Calculated properties

Sn2VF6 (space group C2/c) by r²SCAN+U → Bader partial charge averaged over Sn sites 1.60 e, Bader partial charge averaged over V sites 1.64 e, Bader partial charge averaged over F sites -0.81 e
Pd2P (space group Fm-3m) by r²SCAN → Bader partial charge averaged over Pd sites 0.02 e, Bader partial charge averaged over P sites -0.05 e